DFT results

monoclinic Ca2 N8 Si5 (Cc); r²SCAN; refractive index for light polarized along the b axis 2.000; RI for light linearly polarised in the direction θ = 18° (from z), φ = 0° (from x) 2.018; RI for light linearly polarised in the direction θ = 72° (from z), φ = 180° (from x) 2.024
orthorhombic As2 Cd1 Sr2 (Cmc2_1); r2SCAN and r2SCAN+rVV10; refractive index na (E ∥ a) 2.993; refractive index for light polarized along the b axis 2.970; refractive index nc (E ∥ c) 2.949
CdS (P63mc); r²SCAN; no 2.330; refractive index nc (E ∥ c) 2.336; vs lab value: CdS (greenockite, P63mc): refractive index = 2.506 (at 589 nm, in the basal plane, 293 K); CdS (hexagonal, point group 6mm, P63mc): refractive index = 2.477 (single crystal, at 633 nm, along c)
γ-tellurium dioxide; r²SCAN; refractive index na (E ∥ a) 2.108; refractive index for light polarized along the b axis 2.092; refractive index nc (E ∥ c) 2.206; vs lab value: TeO2 (P41212): refractive index = 2.412 (single crystal, at 633 nm, along c); TeO2 (tetragonal, P41212): refractive index = 2.2738 (at 589 nm, in the basal plane)
Ag2Al2TeSe3 (C2); r²SCAN; RI for light linearly polarised in the direction θ = 76° (from z), φ = 0° (from x) 2.512; refractive index for light polarized along the b axis 2.565; RI for light linearly polarised in the direction θ = 14° (from z), φ = 180° (from x) 2.586
orthorhombic Be1 Hg2 Te3 (Cmc2_1); r²SCAN; refractive index na (E ∥ a) 3.223; refractive index for light polarized along the b axis 3.233; refractive index nc (E ∥ c) 3.146
SnS (Cmc21); r2SCAN and r2SCAN+rVV10; refractive index na (E ∥ a) 3.406; refractive index for light polarized along the b axis 3.403; refractive index nc (E ∥ c) 3.565; vs lab value: SnS (orthorhombic): refractive index = 3.6 (single crystal, infrared, extrapolated to zero wavelength, excluding lattice and free-carrier parts, infrared reflection)
Be2Si2As3P (C2); r²SCAN; RI for light linearly polarised in the direction θ = 7° (from z), φ = 0° (from x) 3.053; refractive index for light polarized along the b axis 3.060; RI for light linearly polarised in the direction θ = 83° (from z), φ = 180° (from x) 3.091
Bi4V2O11 (Cm); r²SCAN; RI for light linearly polarised in the direction θ = 50° (from z), φ = 180° (from x) 2.219; refractive index for light polarized along the b axis 2.261; RI for light linearly polarised in the direction θ = 40° (from z), φ = 0° (from x) 2.320; vs lab value: Bi2VO5.5 (alloy): refractive index = 2.42 (visible range, exact wavelength not stated; sol-gel film annealed at 650 C, spectroscopic ellipsometry)
ZnIn2Te4 (I-42m); r²SCAN; no 2.956; refractive index nc (E ∥ c) 2.966
monoclinic Ge1 Se4 Sn3 (Pm); r²SCAN; RI for light linearly polarised in the direction θ = 65° (from z), φ = 180° (from x) 3.707; RI for light linearly polarised in the direction θ = 25° (from z), φ = 0° (from x) 3.817; refractive index for light polarized along the b axis 3.975
zinc chloroborate boracite; r²SCAN; no 1.772; refractive index nc (E ∥ c) 1.732